Q: What does PBE give for the (11-20) surface of hcp Al [P63/mmc] (4.3 Å film)?
A: The work function is 4.14 eV.
Experiment gives Al (Fm-3m) a work function of 4.41 eV.

Q: What does PBEsol give for a thin (110)-oriented layer of Au5Ag intermetallic (~8 Å slab cut parallel to the {210} planes of the cubic parent structure)?
A: The work function is 4.93 eV.